Calculated properties

Calculations on In₃PSb₂ [Cmcm] with DFT (LDA) (remark: doubtful: the cells may differ in a second way, such as a distortion that only some of them made, so their differences needn't come from the stated change) yield an average DOS within approximately ±0.4 eV of the Fermi level of 0.459 states/eV per atom.
Calculations on Si₂CGe [R3m] (-1.6% biaxial strain parallel to (0001)) with GFN1-xTB (tight binding) yield an atomic volume of 16 Å3/atom.
Calculations on MgGaAlSe4 [I-4] with DFT (LDA) yield a m_e* of 0.18 m₀.
Calculations on SrZrPd₂Bi₂ [R3m] (+0.5% [11̄00] uniaxial strain) with DFT (PBEsol) yield an atomic volume of 25 Å3/atom.
With DFT (PBEsol), we obtain for ordered Hf₀.₇₅Zr₀.₂₅O₂ [P4̄m2] a calculated band-gap energy of 4.4 eV.
With DFT (r2SCAN), we obtain for Ag4CuNiSb2 [Pmm2] an average DOS within approximately ±0.2 eV of the Fermi level of 0.311 states/eV per atom.
Calculations on PdNi₆Cu₂Sn₃ [P3̄m1] (-4.5% (0001) biaxial strain, out-of-plane dimension fixed) with DFT (PBE) yield an average DOS within approximately ±0.4 eV of the Fermi level of 0.500 states/eV per atom.
With DFT (PBE), we obtain for InGaPAs [R3m] an atomic volume of 25 Å3/atom.